Calculated properties

compound  space group  case  method  remark  result
interstitial B at the metastable form of the coincidence interface of Si-terminated NiSi2(111) with N-terminated TiN(111)  -  one solute atom per 0.88 nm², matched at 7:12 surface cells, rotated by 10.9°, TiN strained by -2.8% and -2.8%  DFT (PBEsol)  not checked against measurements; an idealized interface, with no sites tried inside the TiN; the clean interface may be only metastable  lowest segregation energy relative to an interstitial site in bulk NiSi$_2$ (negative = favored) -3.76 eV
alpha-Bi$_2$Se$_3$  -  C incorporated on the Se sublattice (CSe), on the 6c site with 3 Bi neighbours at a mean 2.85 Å  hybrid DFT (HSE06)  spin-orbit coupling matters here, and is left out; may be too deep; a charge may not be stable; this method missed its lab check  double acceptor level (−2/−1) above E$_v$ 0.61 eV; double acceptor level (−2/−1) below E$_c$ 0.23 eV
a-In–Ga–Zn–O with cation ratio In:Ga:Zn = 1:4:1  -  O atom (neighbours Ga at 1.91 Å (which has 5 O), Ga at 1.97 Å (6 O), Ga at 2.02 Å (5 O), Zn at 2.17 Å (5 O)), defect-free, quenched sample 7, 1 eV broadening, energy scale calibrated to ZnO's measured peak  LAK with a full core hole on r2SCAN geometries  such values missed their lab check; a learned potential made the glass  O K-edge absorption threshold (taken at a cross-section of 0.25 Mb) 532.48 eV; center of gravity of the O K-edge absorption from 528 to 548 eV 539.02 eV; photon energy of the 1st of 2 absorption maxima at the oxygen K edge 535.3 eV; energy position of oxygen K-edge XANES peak 2 of 2 540.4 eV
lone Ti adatom at a square-microfaceted A step on Hf(0001)  -  -  DFT (PBEsol)  the same calculation in r2SCAN+rVV10 missed its lab check on barriers  upper-terrace surface diffusion activation energy, hop mechanism 0.077 eV; energy barrier for hops parallel to the step, at its lower edge 0.538 eV; downhill hopping barrier across the step, from the upper edge 1.458 eV; Ehrlich-Schwoebel (ES) barrier, hopping mechanism, as descent saddle minus terrace saddle 1.380 eV; step-descent barrier by exchange, from the upper step edge 0.644 eV; Ehrlich–Schwoebel barrier for exchange (step-descent saddle energy minus terrace saddle energy) 0.567 eV
amorphous oxide of In and Ga in the atomic ratio 3:1  -  In atom (bonded to 6 O; 2.74 Å from the defect) at interstitial H (charge +1; as a hydroxyl; nearest metals Ga at 2.2 Å, In at 2.6 Å, In at 2.6 Å, In at 2.7 Å and In at 2.7 Å)  LAK on r2SCAN geometries  such values missed their lab check, which had only other elements; a learned potential made the glass  quadrupole coupling constant C_Q of ¹¹⁵In 271 MHz
amorphous oxide of In and Zn in the atomic ratio 1:3  -  O atom (bonded to 1 In and 3 Zn at 1.96 to 2.22 Å), defect-free, quenched sample 5  r2SCAN with semicore states  such values missed their lab check; a learned potential made the glass; the sign means little, as η is near 1  NQCC C_Q for ¹⁷O -1.80 MHz
ScCp2 adsorbed on Sc/Si-terminated ScSi(010) (axes c < a < b)  -  -  RPBE//rev-vdW-DF2  the same calculation in rev-vdW-DF2 missed its lab check  formation energy referenced to solid Sc and gas-phase CH$_4$ and H$_2$ 10.58 eV
diffusion of the O interstitial or interstitialcy along the Σ3 (112)[1-10] symmetric tilt grain boundary in rock-salt TiN  -  -  DFT (PBEsol)  not checked against measurements  defect segregation energy with respect to bulk TiN (negative = bound) -5.41 eV
amorphous In-Ga oxide (In:Ga = 1:5)  -  Ga atom (bonded to 4 O; 3.75 Å from the defect) at interstitial H (charge -1; as a hydroxyl; nearest metals Ga at 2.4 Å, Ga at 2.5 Å, In at 2.6 Å, Ga at 3.0 Å and Ga at 3.1 Å)  LAK on r2SCAN geometries  such values missed their lab check; a learned potential made the glass; metals trap two of the electrons, and in HSE06 such forms are almost never as stable as charge +1  ⁷¹Ga quadrupolar coupling constant C_Q -14.7 MHz
hydroxylated wz-ZnO ((10-10)) with surface densities of 3.0 terminal OH, 3.0 bridging OH and 3.0 H$_2$O per nm²  -  reaction O-H* + SiH(NMe2)3 → O-SiH(NMe2)2* + HNMe2 (first ligand exchange), 1.34 nm² cell  r2SCAN+rVV10  not checked against measurements; the by-product is still bonded  product-complex energy relative to the separated reactants (products adsorbed, not yet desorbed) -0.58 eV; E$_{des}$ of the gaseous product 0.21 eV
ZrSiO$_4$  I4$_1$/amd  Ce incorporated on the Si sublattice (CeSi)  hybrid DFT (HSE06)  -  Ce–O nearest-neighbour bond length for charge +2 1.98 Å; cerium displacement from the lattice site in the +2 charge state 0.61 Å; Ce–O nearest-neighbour bond length for charge 0 1.96 Å; cerium displacement from the lattice site in the 0 charge state 0.68 Å; Ce–O nearest-neighbour bond length for charge -1 2.09 Å; cerium displacement from the lattice site in the -1 charge state 0.77 Å
beta-Ga2O3  C2/m  Nb on Ga's site, octahedral Ga site, charge +1, 1 unpaired electron, no free-carrier scattering, 1e20 defects/cm³  r2SCAN + T-matrix and Boltzmann transport  this method missed its lab check on dopants that give free carriers; the defect's scattering is probably a little low; leaves out scattering by the defect's spin or reorientation  average rate of phonon scattering by defects at 1.5 THz from bond-stiffness changes alone 0.51 ns⁻¹; average rate of phonon scattering by defects at 2 THz from bond-stiffness changes alone 2.8 ns⁻¹; average rate of phonon scattering by defects at 3 THz from bond-stiffness changes alone 35 ns⁻¹; average rate of phonon scattering by defects at 4 THz from bond-stiffness changes alone 42 ns⁻¹; average rate of phonon scattering by defects at 6 THz from bond-stiffness changes alone 28 ns⁻¹